Calculated properties

Crystal	Symmetry	Functional	Remark	ΔEf [eV atom⁻¹]	experiment
Ca2Rh3P	R-3m	BLYP	-	-0.82	-
ordered LiBaP0.5As0.5	P-6m2	r2SCAN+D3(BJ)	doubtful: it includes the strain energy of another functional's geometry	-1.15	-
AgZr2Au3	P4/mmm	PET-OMAD-S (machine-learned potential)	-	-0.41	-
NiAs-type VS	-	HSE06	-	-0.98	formation enthalpy -188 kJ/mol (B8, 298 K)
A15 Mo3Sn	Pm-3n	r²SCAN	-	0.05	-
Hf2ZnC	P63/mmc	r²SCAN	-	-0.63	-
TaMoCN	Imm2	rMS-RPBEl	-	-0.52	-
perovskite CsCaCl3	-	GGA-PBEsol	-	-2.34	-
Ca2RhCuN	P4/mmm	HSE06	-	-0.44	-
ordered Ru2CS0.5Se0.5	P-6m2	HSE06	-	0.27	-
AgInSSe	Cc	LAK	doubtful: it includes the strain energy of another functional's geometry	-0.66	-
W3Mo2Ru	P4/mmm	TPSS	-	0.12	-
Ca3MoO6	R3	HSE06	doubtful: it includes the strain energy of another functional's geometry	-2.70	-
ScTaAl4	F-43m	r²SCAN	-	-0.41	-
CaPdAg	Imma	rev-vdW-DF2	doubtful: it includes the strain energy of another functional's geometry	-0.53	-
BaAu2SnTe4	I222	HSE06	-	-0.66	-
ordered In0.5Ga0.5S0.75Se0.25	R3m	rev-vdW-DF2	doubtful: it includes the strain energy of another functional's geometry	-0.60	-
MgCd2O3	Cc	WC	-	-1.61	-
KAuSe	Pnma	GGA-PBEsol	-	-0.67	-
ordered Hf0.75Ti0.25O2	P-43m	GGA-PBEsol	-	-3.43	-
LaIn2SbTe6	Pm	SCAN+rVV10	-	-0.57	-
Bi2InTe3SeCl	Cm	PBEsol+D3	-	-0.44	-
Ti3ReAu2	P4/mmm	PET-OMat-S (machine-learned potential)	-	-0.44	-
La2Ni2GeP	P-6m2	GGA-PBEsol	-	-0.96	-
Ga6N2P2SbAs	P1	r2SCAN-L	doubtful: it includes the strain energy of another functional's geometry	-0.27	-
KTaF6	Fm-3m	GGA-PBEsol	-	-3.27	-
HfGeSe4	I41/a	GGA-PBEsol	-	-0.63	-
AcZn2PAs3N	Cm	GGA-PBEsol	-	-0.41	-
CoPt3	R-3m	r²SCAN	-	-0.09	-
LiCa2AgI6	R3	PET-MAD-S 1.6 (machine-learned potential)	-	-1.57	-
HfVGa	P4/nmm	r2SCAN-L	doubtful: it includes the strain energy of another functional's geometry	-0.37	-
YWO4	C2/c	LDA	doubtful: it includes the strain energy of another functional's geometry	-3.09	-